Computed values

rock salt-type ZnO:Li,Y (16.7% Li, 16.7% Y, relative to all cations), stress-free, Zn32Li8Y8O48 SQS supercell, one configuration
functional: r²SCAN+rVV10
mean Bader charge of Zn: 1.31 e
mean Bader charge of Y: 2.16 e
mean Bader charge of Li: 0.90 e
mean Bader charge of O: -1.38 e

amorphous 5:1:6 indium-gallium-zinc oxide, O atom (bonded to 1 In and 2 Zn; to 1 In, 1 Ga and 2 Zn without the defect; 3.86 Å from the defect) at interstitial H (charge +1; as a hydroxyl; nearest metals In at 2.6 Å, Zn at 2.7 Å, In at 2.8 Å, In at 2.8 Å and Ga at 2.9 Å)
functional: LAK on r²SCAN geometries
remark: such values missed their lab check; a learned potential made the glass
quadrupole coupling C_Q of ¹⁷O: 4.98 MHz

O* on Si-terminated IrSi(011) (b < a < c) pre-covered with 15.3 Si nm⁻², 1.57 nm² surface supercell
functional: rev-vdW-DF2
remark: the layer is metastable
shortest bond from adsorbate O to surface Si: 1.69 Å

amorphous HfO2 with 6.7 F atoms/nm², Cl atom (bonded to Ti; Cl-Ti 2.19 Å) of intact adsorbed TiCl4, coverage = 0.84/nm2
functional: r²SCAN ΔSCF on r²SCAN+rVV10 geometries
remark: its lab check passed, but had no case like this; one small patch, and a learned potential made the glass; the surface is metastable, as it has a lower form; a bond of the surface opens
core-level Cl 2p3/2 binding energy (from the vacuum level of the adsorbate-free surface, calibrated to one measured line): 204.13 eV